DFT results

| Formula | System | Theory | Shortest bond from adsorbate N to surface Ru [Å] | N-N bond length within the adsorbate [Å] |
|---|---|---|---|---|
| N2 adsorbed on Ru(0001) precovered with 1.3 hfac per nm² | 1.59 nm² cell, hfac: hexafluoroacetylacetonate | rev-vdW-DF2 | 1.98 | 1.12 |